| compound | system | theory | remark | quadrupole coupling C_Q of ¹⁷O [MHz] | field-gradient asymmetry η |
|---|---|---|---|---|---|
| amorphous InGaZnO4 of low density (5.24 g/cm³) | O atom (bonded to 1 In and 3 Zn; 3.07 Å from the defect) at an O vacancy (charge 0; the missing O was bonded to 1 Ga and 2 Zn; nearest metals Ga at 1.6 Å, Zn at 1.7 Å, Zn at 2.1 Å, Zn at 2.9 Å and Ga at 3.0 Å) | r2SCAN meta-GGA | such values missed their lab check; a learned potential made the glass; includes a lasting rearrangement of the glass | 1.92 | 0.69 |